Computed values

Task: estimate the r²SCAN result for rhombohedral CdZn4Se2Te3 in R3m, rhombohedral.
Answer: frequency of the lowest Γ-point optical mode (negative values denote imaginary frequencies) 27.56 cm-1

Q: What does PET-OMat-S (machine-learned potential) give for LiFeCl4 in I-4 (remark: doubtful: it relaxed to a cell whose proportions differ from the given one's by over 8%)?
A: The frequency of the lowest Γ-point optical mode (negative values denote imaginary frequencies) is 48.92 cm-1.

Q: What does GGA-PBEsol give for orthorhombic W2MoC2Si in Amm2, orthorhombic?
A: The frequency of the lowest Γ-point optical mode (negative values denote imaginary frequencies) is 93.69 cm-1.

Q: What does PET-OMat-S (machine-learned potential) give for L10 NiPt in P4/mmm, tetragonal?
A: The frequency of the lowest Γ-point optical mode (negative values denote imaginary frequencies) is 172.7 cm-1.